Calculated properties

With r2SCAN, we obtain for an O vacancy with added NH near the interface of amorphous Al$_{2}$O$_{3}$ on amorphous InGaZnO$_{4}$ (1.5 Å into the amorphous InGaZnO4 from interface 1) (remark: one site in one model; a nearby site is lower; a lower state of another sort isn't counted; a lower structure may be missing; the passivant doesn't stay bonded at the defect; includes a wider rearrangement of the stack; an unsure charge correction; not checked against measurements) a passivation reaction energy, atom exchange with N$_{2}$ and H$_{2}$ molecules, negative for an exothermic reaction, with the Fermi level at mid-gap of amorphous InGaZnO$_{4}$ of 0.17 eV and a passivation reaction energy ΔE (reactant NH$_{3}$, product H$_{2}$, negative if exothermic), E$_{F}$ at amorphous InGaZnO$_{4}$ midgap of 1.16 eV.

With HSE06, we obtain for an O vacancy with added NH near the interface of amorphous HfO$_{2}$ on amorphous InGaZn$_{4}$O$_{7}$ (0.6 Å into the amorphous InGaZn4O7 from interface 1) (remark: one site in one model; a nearby site is lower; a lower state of another sort isn't counted; includes a wider rearrangement of the stack; a lower structure may be missing; the passivant doesn't stay bonded at the defect; an unsure charge correction; its depth differs with its charge; not checked against measurements) a passivation reaction energy, atom exchange with N$_{2}$ and H$_{2}$ molecules, negative for an exothermic reaction, with the Fermi level at mid-gap of amorphous InGaZn$_{4}$O$_{7}$ of -1.98 eV and a passivation reaction energy ΔE (reactant NH$_{3}$, product H$_{2}$, negative if exothermic), E$_{F}$ at amorphous InGaZn$_{4}$O$_{7}$ midgap of -0.87 eV.